{"compound": "BaSr2Si3O9", "space_group": "P-1", "system": "at 600 K", "method": "r²SCAN", "median mean free path of heat-carrying phonons [nm]": 4.3, "median vg (heat carriers) [km/s]": 2.4, "median relaxation time of heat-carrying phonons [ps]": 1.8}
{"compound": "LiNiPO4", "space_group": "Cmcm", "system": "at 300 K", "method": "r2SCAN+U", "median mean free path of heat-carrying phonons [nm]": 29, "median vg (heat carriers) [km/s]": 3.9, "median relaxation time of heat-carrying phonons [ps]": 6.7}
{"compound": "TlMnAs3S6", "space_group": "P31c", "system": "at 300 K", "method": "r²SCAN", "median mean free path of heat-carrying phonons [nm]": 5.5, "median vg (heat carriers) [km/s]": 1.5, "median relaxation time of heat-carrying phonons [ps]": 3.0}
{"compound": "rhombohedral Ca3N2", "space_group": "R-3c, No. 167", "system": "temp. 600 K", "method": "r²SCAN", "median mean free path of heat-carrying phonons [nm]": 15, "median vg (heat carriers) [km/s]": 3.5, "median relaxation time of heat-carrying phonons [ps]": 3.6}
{"compound": "CrB-type VB", "system": "temp. 300 K", "method": "r²SCAN", "median mean free path of heat-carrying phonons [nm]": 360, "median vg (heat carriers) [km/s]": 5.8, "median relaxation time of heat-carrying phonons [ps]": 52}
{"compound": "BaYCuTe3", "space_group": "Cmcm", "system": "at 600 K", "method": "r2SCAN+rVV10", "median mean free path of heat-carrying phonons [nm]": 8.2, "median vg (heat carriers) [km/s]": 1.8, "median relaxation time of heat-carrying phonons [ps]": 5.4}
{"compound": "Co2FeSnO6", "space_group": "R3", "system": "at 300 K", "method": "r2SCAN+U", "median mean free path of heat-carrying phonons [nm]": 94, "median vg (heat carriers) [km/s]": 3.7, "median relaxation time of heat-carrying phonons [ps]": 22}
{"compound": "triclinic Gd4Zr3O12", "space_group": "P1, No. 1", "system": "temp. 300 K", "method": "r²SCAN", "median mean free path of heat-carrying phonons [nm]": 28, "median vg (heat carriers) [km/s]": 3.1, "median relaxation time of heat-carrying phonons [ps]": 7.8}